Ru(0001) (clean surface), C atom (bonded to 3 H and C) of intact adsorbed acetic acid, adsorbed at a surface density of 0.99 × 10¹⁴ per cm² by PBEsol ΔSCF on r²SCAN+rVV10 geometries (remark: not checked against measurements; the hole is probably overscreened in this small cell; a charge-transfer final state, so the main line may lie higher) → C 1s binding energy shift with respect to C bound to 3 H and another C in gaseous AcOH (adsorbate-free surface's work function added) -0.64 eV
cubic indium arsenide (InAs) (F-43m), 60° perfect dislocation, Burgers vector 1/2⟨110⟩, line along ⟨110⟩, glide plane (111), core structure: glide set, with a 5/7 ring and a single period, dipole array with cores 21 Å apart by HSE06 on r²SCAN geometries (remark: this method missed its lab check; the cell has little or no gap, so it may not be converged) → topmost filled level over both cores, measured from the top of the bulk valence band, at a bulk gap of 0.36 eV 0.18 eV, lowest unoccupied state above the bulk valence band maximum, over both dislocation cores, for a bulk band gap of 0.36 eV 0.39 eV
diamond cubic silicon, interstitial vanadium diffusion, path: the lowest for long-range travel, charge +2 by DFT-HSE06 → barrier height for migration 1.56 eV
reaction Al(CH2CHCH2)(N(CH3)2)2* → Al(N(CH3)2)2* + CH2CHCH2* on Al/Co-terminated CoAl(110) by rev-vdW-DF2 (remark: this method puts whole depositions too far uphill; the program warned about an electronic state) → Δ_rE for separately adsorbed species -0.18 eV
cubic tantalum (Ta) (Im-3m), pure shear stress on the (110) plane in the [1-10] direction by DFT-PBEsol → shear stress (true) at 14% applied shear strain 5.73 GPa, shear stress (true) at 17.5% applied shear strain 7.36 GPa, shear stress (true) at 21% applied shear strain 8.56 GPa, shear stress (true) at 24.5% applied shear strain 10.0 GPa, shear stress (true) at 28% applied shear strain 11.1 GPa, shear stress (true) at 30.3% applied shear strain 11.3 GPa
O vacancy with 2 La in place of Zr and Hf beside it near the interface of orthorhombic Hf0.5Zr0.5O2(100) on amorphous SiO2, located 0.7 Å inside the orthorhombic Hf0.5Zr0.5O2 layer from interface 1 by DFT-HSE06 (remark: one site in one model; shallow levels aren't counted) → stable charge across the gap of orthorhombic Hf0.5Zr0.5O2 0.00 e
cubic molybdenum (Mo) (Im-3m), uniaxial tension along [111] superimposed on a constant hydrostatic pressure of 4 GPa, other stress components relaxed, stress and strain relative to the hydrostatic state by DFT-r2SCAN → enthalpy change ΔH at a tensile strain of 1% 1.3 meV atom⁻¹, enthalpy change ΔH at a tensile strain of 2.5% 8.0 meV atom⁻¹, enthalpy change ΔH at a tensile strain of 5% 30.3 meV atom⁻¹, enthalpy change ΔH at a tensile strain of 7.5% 64.1 meV atom⁻¹, enthalpy change ΔH at a tensile strain of 10% 107.1 meV atom⁻¹, enthalpy change ΔH at a tensile strain of 12.5% 156.5 meV atom⁻¹
α-quartz silica, interstitial Ir atom, total magnetic moment 0 μB for q = -1 and 1 μB for q = -2, metastable configuration at q = -2 by DFT-HSE06 (remark: one vibration describes it poorly; from an extrapolated curve; such barriers missed their lab check, and real ones can be far lower) → Marcus barrier height for electron trapping at the defect with charge -1 0.53 eV
amorphous Ga2O3, H atom (neighbours Ga at 1.67 Å (which has 4 O), Ga at 1.80 Å (4 O); nearest O at 2.33 and 2.37 Å) at an O vacancy holding two H (charge 0; as two H on metals; the missing O was bonded to 4 Ga; nearest metals Ga at 1.8 Å, Ga at 2.1 Å, Ga at 2.2 Å, Ga at 2.3 Å and Ga at 3.2 Å) by DFT-r2SCAN (remark: such values missed their lab check, which had only other elements; a learned potential made the glass; the sign means little, as η is near 1) → ²H C_Q 0.050 MHz, η_Q 0.90
amorphous InGaZnO4 with a low mass density of 4.75 g cm⁻³, O atom (of a hydroxyl; neighbours Ga at 1.98 Å (which has 4 O), In at 2.32 Å (5 O); H at 0.962 Å; 0.96 Å from the defect) at interstitial H (charge -1; as a hydroxyl; nearest metals Ga at 2.6 Å, In at 2.9 Å, In at 3.0 Å, Ga at 3.8 Å and Zn at 3.8 Å) by LAK ΔSCF on r²SCAN geometries (remark: a learned potential made the glass; metals trap two of the electrons, and in HSE06 such forms are almost never as stable as charge +1; without the cell's charged background, about 0.2 eV higher per unit of positive charge) → ΔE_B(O 1s) with respect to the pristine-film O average 0.57 eV
gas-phase reaction SiMe3(NEt2) → SiMe3(NHEt) + C2H4 by ωB97M(2)//PBE0-D3(BJ) (remark: not checked against measurements) → one-step enthalpic barrier at 298 K 278.6 kJ mol⁻¹
amorphous HfO2 between TiN(001) electrodes with 5.2 more O per nm², Ti atom (bonded to 5 N at 1.96 to 2.13 Å and 1 O at 2.24 Å; bonded to the added O; 2.0 Å into the electrode from the electrode's outer plane) at O on N's site (4.3 Å into the electrode from the electrode's outer plane) in a stack by r²SCAN ΔSCF (remark: atoms' shifts narrowly missed their lab check; one small model of the interface; the stack has a lower, rebuilt form) → Ti 2p3/2 binding energy relative to the Fermi level, calibrated to one measured line 455.48 eV, shift in the titanium 2p binding energy from its average in the interior of the electrode in the structure without the defect 0.42 eV
amorphous indium gallium zinc oxide with an atomic ratio of In:Ga:Zn = 2:1:2, O atom (bonded to 3 In; 3.99 Å from the defect) at an O vacancy holding one H (charge +1; as H on metal; the missing O was bonded to 3 In and 1 Ga; nearest metals Ga at 1.9 Å, In at 2.2 Å, In at 2.4 Å, In at 2.5 Å and Ga at 3.4 Å) by DFT-r2SCAN (remark: not checked against measurements; a learned potential made the glass; without the cell's charged background, about 0.2 eV higher per unit of positive charge; with the core hole its sign may differ) → initial-state O 1s binding energy relative to the average for oxygen in the defect-free film -0.03 eV, defect-induced initial-state shift in the O 1s binding energy of the same atom 0.05 eV
gas-phase reaction BMe2F → BMeF + Me by r²SCAN-D4//PBE0-D3(BJ) (remark: not checked against measurements) → DH_298 (bond dissociation enthalpy) 411.7 kJ mol⁻¹
bare GaN(10-10), C atom (bonded to 2 H, O and C) of intact adsorbed EtOH, coverage 1.01 per nm² by r²SCAN on r²SCAN+rVV10 geometries (remark: at best metastable, as a reacted form is lower) → ground-state q_Bader(C) 0.52 e, net Bader charge of the core-ionized carbon atom, core-hole charge included -0.59 e, extra electrons in the adsorbate's Bader volumes with the core hole relative to the ground state (overestimate of charge transfer) 0.18
unsupported MgO(210) film (NaCl structure, Fm-3m, 16 cation layers), 2×1 lateral supercell (A = 39 Å²), top and bottom surfaces each carrying 2 H2O by r²SCAN+rVV10 (remark: not checked against measurements) → average cation Bader charge in cation layer 7 from the surface (averaged over both surfaces) 1.67 e, average cation Bader charge in cation layer 8 from the surface (averaged over both surfaces) 1.67 e